DFT results

wurtzite AlN in P63mc, Ir on Al's site, charge +1, spin 1/2, about C1 symmetry, nucleus: N with 3 Al at 1.87 to 1.92 Å and 1 Ir at 1.99 Å, 1.99 Å from the atom with the most spin by HSE06 -> a_iso(¹⁴N) 10.2 MHz, ¹⁴N anisotropic hyperfine constant b (A∥ = a + 2b) 6.40 MHz, ¹⁴N quadrupole coupling constant e²qQ/h 2.64 MHz, η_EFG 0.34, atomic spin population (Voronoi partitioning) 0.111 electrons, spin-up minus spin-down s occupation in the atom's PAW sphere 0.004 electrons